Calculated properties

Crystal	Space group	System	Theory	Remark	Result
enargite-type Cu3PS4	-	Cl_S, site 4b at 0.24 0.67 0.62	r2SCAN with HSE06 band edges	further charges may be stable	unpaired electron number in the q = 0 state 1; unpaired electron number in the q = -1 state 0.00
orthorhombic Sr3As4	Fdd2, no. 43	Ge_As, site 16b at 0.09 0.5 0.0	r2SCAN+rVV10 with HSE06 band edges	-	unpaired electron number in the q = +1 state 0.00; unpaired electron number in the q = 0 state 1; unpaired electron number in the q = -1 state 0.00
monoclinic ZnTi(BO3)2	P21/c, no. 14	Al_Ti	r2SCAN with HSE06 band edges	further charges may be stable	unpaired electron number in the q = 0 state 1; unpaired electron number in the q = -1 state 0.00
orthorhombic Ga2AlN3	Imm2, no. 44	V_Al	r2SCAN with HSE06 band edges	-	unpaired electron number in the q = +3 state 0.00; unpaired electron number in the q = +1 state 0.00; unpaired electron number in the q = 0 state 3; unpaired electron number in the q = -1 state 2; unpaired electron number in the q = -2 state 1; unpaired electron number in the q = -3 state 0.00
rhombohedral LaSb5O12	R-3m, no. 166	H_i	r2SCAN with HSE06 band edges	-	unpaired electron number in the q = +1 state 0.00; unpaired electron number in the q = 0 state 1; unpaired electron number in the q = -1 state 0.00
monoclinic Be2Ge2AsP3	C2, no. 5	Yb_Ge	r2SCAN with HSE06 band edges	further charges may be stable	unpaired electron number in the q = -1 state 1
4H-AlN	-	P_N, site 2a at 0 0 0.31	r2SCAN with HSE06 band edges	-	unpaired electron number in the q = +3 state 1; unpaired electron number in the q = +2 state 2; unpaired electron number in the q = +1 state 1; unpaired electron number in the q = 0 state 0.00
baddeleyite-type NbON	P21/c, no. 14	W_Nb	r2SCAN with HSE06 band edges	further charges may be stable	unpaired electron number in the q = +1 state 0.00; unpaired electron number in the q = 0 state 1
diopside (CaMgSi2O6)	C2/c	La on Ca's site	r2SCAN with HSE06 band edges	further charges may be stable	unpaired electron number in the q = +1 state 0.00; unpaired electron number in the q = 0 state 1
Ba5Re3O15Cl	P63cm	O vacancy, site 12d at 0.13 0.39 0.94	r2SCAN with HSE06 band edges	further charges may be stable	unpaired electron number in the q = +2 state 0.00; unpaired electron number in the q = +1 state 1; unpaired electron number in the q = 0 state 0.00
tetragonal SrCrO4	I41/a, no. 88	As_Cr	r2SCAN with HSE06 band edges	-	unpaired electron number in the q = +2 state 1; unpaired electron number in the q = +1 state 0.00; unpaired electron number in the q = 0 state 1; unpaired electron number in the q = -1 state 0.00
tetragonal Ba4Bi2O	I4mm, no. 107	V_Bi, site 2a at 0 0 0.53	r2SCAN+rVV10 with HSE06 band edges	-	unpaired electron number in the q = +2 state 1; unpaired electron number in the q = +1 state 0.00
triclinic Ti2O(PO4)2	P-1, no. 2	Cl_O, site 2i at 0.13 0.78 0.98	r2SCAN with HSE06 band edges	further charges may be stable	unpaired electron number in the q = +1 state 0.00; unpaired electron number in the q = 0 state 1
cubic HfV2O7	Pa-3, no. 205	H_i	r2SCAN with HSE06 band edges	-	unpaired electron number in the q = +1 state 0.00; unpaired electron number in the q = 0 state 1
ScOCl	Pmmn	interstitial Sc	r2SCAN+rVV10 with HSE06 band edges	further charges may be stable	unpaired electron number in the q = +3 state 0.00; unpaired electron number in the q = +2 state 1; unpaired electron number in the q = +1 state 2
cubic BaSnO3	Pm-3m	interstitial Sn	r2SCAN with HSE06 band edges	further charges may be stable	unpaired electron number in the q = +4 state 0.00; unpaired electron number in the q = +3 state 1; unpaired electron number in the q = +2 state 0.00
rock-salt CaSe	Fm-3m, no. 225	Mn_Ca	r2SCAN+rVV10 with HSE06 band edges	-	unpaired electron number in the q = +1 state 4; unpaired electron number in the q = 0 state 5
monoclinic CsSi(P2O7)F	P21, no. 4	V_F	r2SCAN with HSE06 band edges	-	unpaired electron number in the q = +1 state 0.00; unpaired electron number in the q = 0 state 1; unpaired electron number in the q = -1 state 0.00
monoclinic NbS3	P21/c, no. 14	Br_S, site 4e at 0.13 0.07 0.92	r2SCAN+rVV10 with HSE06 band edges	-	unpaired electron number in the q = +1 state 0.00; unpaired electron number in the q = 0 state 1; unpaired electron number in the q = -1 state 0.00
Ag2BeGeS4	I-4	Be vacancy	r2SCAN with HSE06 band edges	further charges may be stable	unpaired electron number in the q = +2 state 0.00; unpaired electron number in the q = +1 state 1; unpaired electron number in the q = -1 state 1; unpaired electron number in the q = -2 state 0.00
cubic Cs2TeI6	Fm-3m, no. 225	V_Te	r2SCAN+rVV10 with HSE06 band edges	-	unpaired electron number in the q = +2 state 0.00; unpaired electron number in the q = +1 state 1; unpaired electron number in the q = 0 state 0.00; unpaired electron number in the q = -1 state 1
CaTi2O4-type MgAl2O4	-	Li_Mg	r2SCAN with HSE06 band edges	further charges may be stable	unpaired electron number in the q = 0 state 1; unpaired electron number in the q = -1 state 0.00
orthorhombic Mg2ZnSeS2	Cmc21, no. 36	N_S	r2SCAN with HSE06 band edges	-	unpaired electron number in the q = +3 state 0.00; unpaired electron number in the q = 0 state 1; unpaired electron number in the q = -1 state 0.00
two-layer pseudowollastonite (CaSiO3)	-	V_O, site 8f at 0.23 0.4 0.39	r2SCAN with HSE06 band edges	further charges may be stable	unpaired electron number in the q = +2 state 0.00; unpaired electron number in the q = +1 state 1; unpaired electron number in the q = 0 state 0.00
double perovskite Ca2ScSbO6	-	V_O, site 4e at 0.36 0.21 0.05	r2SCAN with HSE06 band edges	further charges may be stable	unpaired electron number in the q = +2 state 0.00; unpaired electron number in the q = +1 state 1; unpaired electron number in the q = 0 state 0.00
chalcopyrite MgSiAs2	-	Si_Mg	r2SCAN with HSE06 band edges	-	unpaired electron number in the q = +2 state 0.00; unpaired electron number in the q = +1 state 1; unpaired electron number in the q = 0 state 0.00
orthorhombic HgCd2S3	Cmc21, no. 36	S_i	r2SCAN+rVV10 with HSE06 band edges	-	unpaired electron number in the q = +2 state 0.00; unpaired electron number in the q = +1 state 1; unpaired electron number in the q = 0 state 0.00
monoclinic HfMo2O8	C2/c, no. 15	N_O, site 8f at 0.13 0.46 0.66	r2SCAN with HSE06 band edges	-	unpaired electron number in the q = +3 state 0.00; unpaired electron number in the q = +2 state 1; unpaired electron number in the q = +1 state 0.00; unpaired electron number in the q = -1 state 0.00
zinc-blende GaP	F-43m	S on P's site	r2SCAN with HSE06 band edges	-	unpaired electron number in the q = +1 state 0.00; unpaired electron number in the q = 0 state 1
AgNb(PO4)2	C2/m	W on Nb's site	r2SCAN with HSE06 band edges	-	unpaired electron number in the q = +1 state 0.00; unpaired electron number in the q = 0 state 1; unpaired electron number in the q = -1 state 2
WMoSe4	P-6m2	W vacancy	r2SCAN+rVV10 with HSE06 band edges	further charges may be stable	unpaired electron number in the q = +1 state 3
tetragonal CaGeO3	I41/a, no. 88	N_O, site 16f at 0.14 0.47 0.56	r2SCAN with HSE06 band edges	further charges may be stable	unpaired electron number in the q = 0 state 1; unpaired electron number in the q = -1 state 0.00